DFT results

## isolated aluminum adatom on TiN(111) with NH groups filling all nitrogen sites of the next growth layer, before reaction with the surface
RPBE results
remark: the same calculation in r2SCAN+rVV10 missed its lab check; an idealized termination
binding energy against the free atom (positive if bound): 2.83 eV